| formula | symmetry | case | theory | result |
|---|---|---|---|---|
| Zr3WRu2Si3 | Amm2 | - | PBEsol | density of states within about 0.2 eV of the Fermi energy 0.380 states/eV per atom |
| MoCrO6 | Amm2 | under biaxial strain of +2.4% in the (001) plane | r²SCAN | electron effective mass 1.18 m0 |
| Pt2CdSe3 | P-3m1 | - | PBEsol | E_f -0.42 eV/atom |
| Sb | Im-3m | - | r2SCAN+D3(BJ) | density of states within about 0.2 eV of the Fermi energy 0.576 states/eV per atom; mean Fermi velocity ⟨v_F⟩ 15.10 10⁵ m/s |